First-principles data

Al2Pd in #225; DFT (r2SCAN); density of states within about 0.2 eV of the Fermi level 0.368 states/eV per atom; mean Fermi velocity 11.06 10⁵ m/s